Calculated properties

When a free-standing (010) film of 8 cation layers cut from monoclinic (P21/c) HfO2 (bare) is calculated with r2SCAN+rVV10 (remark: not checked against measurements), the mean cation Bader charge in cation layer 1 (counted from the surface, mean of both faces) is 2.61 e, the mean cation Bader charge in cation layer 2 (counted from the surface, mean of both faces) is 2.64 e, the mean cation Bader charge in cation layer 3 (counted from the surface, mean of both faces) is 2.65 e and the mean cation Bader charge in cation layer 4 (counted from the surface, mean of both faces) is 2.65 e.
We ran r2SCAN+rVV10 on a vacuum-separated Hf₀.₅Zr₀.₅O₂ (110) slab containing 12 cation planes and constructed from the tetragonal structure (space group P42/nmc) (pristine surface, alternating planes of hafnium and zirconium, indexed using lattice parameters 3.6, 3.6 and 5.2 Å) (remark: not checked against measurements; it may have no barrier to the lower form; only metastable) and found that its mean cation Bader charge in cation layer 1 (counted from the face with the higher vacuum level) is 2.59 e, its mean cation Bader charge in cation layer 2 (counted from the face with the higher vacuum level) is 2.66 e, its mean cation Bader charge in cation layer 3 (counted from the face with the higher vacuum level) is 2.68 e, its mean cation Bader charge in cation layer 4 (counted from the face with the higher vacuum level) is 2.68 e, its mean cation Bader charge in cation layer 5 (counted from the face with the higher vacuum level) is 2.68 e and its mean cation Bader charge in cation layer 6 (counted from the face with the higher vacuum level) is 2.68 e.
When an m-ZrO₂ (011) slab in vacuum (P21/c, 5 cation layers) (pristine surface) is calculated with r2SCAN+rVV10 (remark: not checked against measurements), the mean cation Bader charge in cation layer 1 (counted from the face with the higher vacuum level) is 2.58 e, the mean cation Bader charge in cation layer 2 (counted from the face with the higher vacuum level) is 2.66 e, the mean cation Bader charge in cation layer 3 (counted from the face with the higher vacuum level) is 2.67 e, the mean cation Bader charge in cation layer 4 (counted from the face with the higher vacuum level) is 2.66 e and the mean cation Bader charge in cation layer 5 (counted from the face with the higher vacuum level) is 2.60 e.
When a free-standing rutile (P42/mnm) TiO₂(110) slab with 4 cation layers (2×1 slab model with a 38 Å² cross section, 2 HF added to each of its two faces) is calculated with r2SCAN+rVV10 (remark: not checked against measurements), the mean cation Bader charge in cation layer 1 (counted from the surface, mean of both faces) is 2.36 e and the mean cation Bader charge in cation layer 2 (counted from the surface, mean of both faces) is 2.36 e.